First-principles data

transition-state theory on rev-vdW-DF2//r2SCAN+rVV10 (no better than guessing on published processes) gives the initial uptake of MoCl5 after the inhibitor CF3COOH (100 Pa; a layer with a one-molecule gap in each cell wherever it stays) on bare Mo(110) vs. amorphous Si3N4 (4.3 nm⁻² NH2, 4.3 nm⁻² NH) (precursor at 10 Pa) (remark: this method missed its lab check on sticking probabilities; first steps on ideal surfaces, not a film's selectivity; one patch of a glass that a learned potential made; the limits are for a further step that takes 1 s or no time; the slab has a lower form; this approach missed its lab check on selectivity; uptake on Mo(110) is rough; uptake on Si3N4 is rough) a lower bound on the orders of magnitude by which uptake is faster on Mo(110) than on Si3N4 at 250 °C of 4.8, a lower bound on the orders of magnitude by which uptake is faster on Mo(110) than on Si3N4 at 400 °C of 0.8, an upper limit of log10(R_Mo(110)/R_Si3N4) for uptake at 250 °C of 8.6 and an upper limit of log10(R_Mo(110)/R_Si3N4) for uptake at 400 °C of 7.8.